Calculated properties

Compound  Space group  experiment  Theory  Remark  Density [g/cm³]
Ag1 Nb4 P2 S20  C2/c, #15  -  r²SCAN+rVV10  -  3.26
Ag4 Y2 Zn3  Fmmm, #69  -  r²SCAN  elastically unstable  8.01
Ir2FeGa  Fm-3m  -  r²SCAN  -  15.5
Hf3 Ir1 O12 Sr4  P-1, #2  -  r²SCAN  -  7.93
Ba2 Ge4 Pt3 Rh1  P-4m2, #115  -  r²SCAN  elastically unstable  10
K5 Pa3 Se8  R-3m, #166  -  r²SCAN+rVV10  -  5.15
Ca1 Fe1 O6 Sn1 Sr1  F-43m, #216  -  r²SCAN+U  -  5.43
silver hexafluorophosphate (AgPF6)  R-3m, #166  -  r²SCAN+rVV10  -  4.59
Au1 Ba8 Ge2  C2/m, #12  -  r²SCAN  -  5.10
Bi2 Ge1 O5  Pnma, #62  -  r²SCAN  -  7.89
Ag1 Cd2 Ce1  Fm-3m, #225  -  r²SCAN  -  8.40
As3 C1 V5  P6_3/mcm, #193  -  r²SCAN  -  7.10
barium sulfate (BaSO4)  I4_1/amd, #141  BaSO4 (barite, Pnma): density = 4.5 g/cm³ (pure)  r²SCAN  -  4.48
Ag6ZnGa5  C2/m  -  r²SCAN  -  8.72
Sr2Pd3InSb4  P-4m2  -  r²SCAN+rVV10  -  7.49
arsenic pentaselenide (As2Se5)  Fdd2, #43  As2Se5 (amorphous, glass): density = 4.53 g/cm³  r²SCAN+rVV10  -  4.22